Task: estimate the GGA-PBEsol result for hafnium dioxide in P21/c, No. 14 (baddeleyite structure, a < b < c, β = 100°, (110)[001] shear, all other stress components relaxed).
Answer: true stress in shear at 1.4% strain 1.23 GPa, true stress in shear at 3.5% strain 3.10 GPa, true stress in shear at 7% strain 6.19 GPa, true stress in shear at 10.5% strain 9.15 GPa, true stress in shear at 12.2% strain 10.5 GPa and true stress in shear at 14% strain 11.7 GPa